First-principles data

## Al-doped W(110) (one substitutional Al in the topmost layer)
rev-vdW-DF2 results
signed vertical distance of Al above the clean slab's top atoms: 0.22 angstrom
Al displacement from the ideal lattice site: 0.22 angstrom
nearest-neighbor Al–W distance: 2.80 angstrom
Bader effective charge of Al: 0.77 e
maximum atomic displacement d_max in the host: 0.05 angstrom

## Al_Ti defect 4.5 Å below the Ti(0001) surface
rev-vdW-DF2 results
remark: magnetic, but relaxed without spin
signed vertical distance of Al above the clean slab's top atoms: -4.50 angstrom
Al displacement from the ideal lattice site: 0.02 angstrom
nearest-neighbor Al–Ti distance: 2.83 angstrom
Bader effective charge of Al: -1.11 e
maximum atomic displacement d_max in the host: 0.08 angstrom